Formula & System & Method & Remark & Result \\
\hline
amorphous gallium zinc oxide with an atomic Ga:Zn ratio of 5:1 & O atom (neighbours Ga at 1.83 Å (which has 4 O), Ga at 1.84 Å (4 O)), melt-quench model no. 3, without defects, 1 eV smearing, energy calibration from the experimental ZnO peak position & r2SCAN with a full core hole & not checked against measurements; a learned potential made the glass & oxygen K-edge photoabsorption cross section at peak 1 of 3 1.39 Mb; oxygen K-edge photoabsorption cross section at peak 2 of 3 0.98 Mb; maximum cross-section of the 3rd of 3 peaks in the O K-edge absorption spectrum 0.42 Mb \\
amorphous InGaZnO4 of low density (5.24 g/cm³) & O atom (neighbours In at 2.12 Å (which has 6 O), In at 2.14 Å (5 O), In at 2.15 Å (6 O)), defect-free, quenched sample 8, 1 eV broadening, energy scale calibrated to ZnO's measured peak & r2SCAN with a full core hole & not checked against measurements; a learned potential made the glass & oxygen K-edge photoabsorption cross section at peak 1 of 2 0.93 Mb; oxygen K-edge photoabsorption cross section at peak 2 of 2 0.97 Mb \\